DFT results

We ran DFT-HSE06 on the AgSn(100) surface (I4/m) (10.6 Å slab) (remark: doubtful: it includes the strain energy of another functional's geometry) and found that its surface energy is 0.55 J/m2.